Formula  Symmetry  System  Method  Remark  Result
an isolated pair of neutral Fe and Ga atoms  -  lowest electronic state found, relative to the separate atoms  scalar-relativistic PBE0  not checked against measurements  potential energy of interaction with the atoms 2 Å apart -0.474 eV; potential energy of interaction with the atoms 2.2 Å apart -1.219 eV
the gas-phase reaction Al(CH2CHCH2)I2 → Al(CH2CHCH)I + HI  -  -  RPBE//PBE0-D3(BJ)  the same calculation in ωB97M-V missed its lab check on main-group barriers  Eyring activation enthalpy at 298 K (single step) 199.4 kJ mol⁻¹
the reaction Ir(acac)3* + H* → Ir(acac)2* + Hacac* on Ir(211)  -  Hacac: acetylacetone (enol), acac: acetylacetonate  harmonic transition-state theory on rev-vdW-DF2  this method missed its lab check on barriers; the path may rise further; only an estimate, as no saddle converged  log10 of the forward reaction rate per site in s⁻¹ at unit coverages and 200 °C -7.9; log10 of the forward reaction rate per site in s⁻¹ at unit coverages and 300 °C -4.0; log10 of the forward reaction rate per site in s⁻¹ at unit coverages and 400 °C -1.3; log10 of the reverse reaction rate per site in s⁻¹ at unit coverages and 300 °C -28.2
the first transition state in the aqueous cleavage of the Si-O bond of SiF3-OSi(OH)3 (a cluster model of SiO2) by water (helped by F⁻)  -  3 further explicit waters, etchant at 1 mol/L, associative path; at this point: Si-O forms and 2 H transfers  B3LYP-D4/C-PCM  -  Si–O(leaving group) distance 1.575 Å; modulus of the imaginary frequency ω_i 36 cm⁻¹; incipient Si–O bond length 2.587 Å; bond angle between the attacking and departing groups 79 deg
gas-phase reaction e + WO2F2 → WOF2 + O⁺ + 2e  -  -  CCSD(T)//ωB97X-D3(BJ)  not checked against measurements  thermodynamic threshold energy at 0 K 20.53 eV
TiO2 in the rutile structure  -  (110) film at -1% biaxial strain, space group Imma  HSE06 on r2SCAN+rVV10 geometries  not checked against measurements  calculated bandgap 3.45 eV
Al (aluminium)  Fm-3m, cubic  F(i), most stable site, F next to 4 Al  r²SCAN  rough, from a coarse k-mesh  V_rel 10.9 Å3
[Ge(HO2)2(OH)2(H2O)] dissolved in water  -  trigonal bipyramidal, singlet, ligand bound by 2 O, protonated at O ×2; ligand, in any protonation state: peroxide  B3LYP-D4/C-PCM with no outer waters  -  bond length r(O-H) at the H bearing the most positive charge 0.974 Å; E_ZPE 228.6 kJ mol⁻¹; germanium coordination number (CN) 5